Computed values

Ga$_{5}$InSb$_{6}$ [P3m1, #156] was studied in PET-OMat-S+D3(BJ) (machine-learned potential) (remark: without LO-TO splitting), where its highest optical phonon frequency at Γ equals 218 cm⁻¹. Within PET-OMat-S (machine-learned potential), HfNbN2 [Pmma] is found to have a heat of formation of -1.41 eV atom⁻¹. Within HSE06 hybrid DFT, C$_{2}$Sc$_{2}$W [C2/c, #15] is found to have a heat of formation of -0.58 eV atom⁻¹. TeTi$_{2}$ [P6$_{3}$/mmc, #194] (in the Pt$_{2}$Te lattice) was studied in HSE06 hybrid DFT, where its calculated electronic band gap equals 0.00 eV. Within r2SCAN meta-GGA, Cr$_{3}$Ta$_{4}$ [P6/mmm, #191] is found to have a cell parameter a of 4.865 Å, a unit cell dimension c of 5.237 Å, a mass per unit volume of 13.61 g cm⁻³ and a mean nearest-neighbour distance of 2.587 Å. AlSnTe3 [P-31m] (+1% biaxial strain in the (0001) plane) was studied in r²SCAN+rVV10, where its calculated lowest direct band-gap energy E$_{dir}$ equals 1.002 eV. Within DFT (PBEsol), alpha-titanium [P6$_{3}$/mmc, #194] (uniaxial strain ε = -1.6% along [1$\bar{1}$00]) is found to have a cell parameter a of 2.870 Å, a unit cell dimension c of 4.611 Å, a mass per unit volume of 4.781 g cm⁻³, a mean nearest-neighbour distance of 2.840 Å, a minimum distance from Ti to its nearest neighbors of 2.840 Å and a first-shell Ti bond distance (max.) of 2.917 Å. Measurements on unstrained Ti (α, hcp, P63/mmc) find a = 2.95, c = 4.683 Å (commercially pure). Measurements on unstrained Ti (α, hexagonal close-packed, P63/mmc) find a density of 4.51 g/cm³ (298 K). Ti2SiGeO8 [I-4m2] (on the lattice of Hf2SiGeO8) was studied in r2SCAN meta-GGA, where its lowest ω$_{opt}$(Γ) (< 0 if imaginary) equals -54.72 cm⁻¹. Within optB88-vdW, CaO$_{4}$Rb$_{2}$Sn [P2/m, #10] is found to have an average electron effective mass of 0.32 m_e. Within M06-2X, AgBa$_{2}$CuF$_{2}$Te$_{2}$ [P$\bar{4}$m2, #115] (external pressure of 2 GPa) is found to have a calculated electronic band gap of 5.12 eV. Ni2C [P-62m] was studied in HSE06 hybrid DFT, where its DOS near E$_{F}$ (about ±0.2 eV) equals 0.249 states/eV per atom. gallia [Pbcn, #60] (biaxially strained by +1% in the (010) plane, cell otherwise fixed) was studied in DFT (PBEsol), where its calculated lowest direct band-gap energy E$_{dir}$ equals 2.434 eV. Experiment gives unstrained Ga2O3 (β, C2/m) a smallest direct gap of 4.9 eV (ARPES). Within rVV10, Bi2Sb2SSeTe4 [Cm] (+2% uniaxial strain along [001]) (remark: without LO-TO splitting) is found to have a highest optical phonon frequency at Γ of 190 cm⁻¹. Within r2SCAN meta-GGA, Co$_{3}$RuY$_{2}$ [R$\bar{3}$m, #166] is found to have a lowest ω$_{opt}$(Γ) (< 0 if imaginary) of 112.9 cm⁻¹. Within rVV10, AgAuS [P2$_{1}$/m, #11] is found to have a mean atomic volume of 23.3 Å³/atom. Within HSE06 hybrid DFT, CSi$_{6}$Sn$_{3}$ [Imm2, #44] (biaxially strained by +3% in the (001) plane, cell otherwise fixed) is found to have a calculated electronic band gap of 0.00 eV.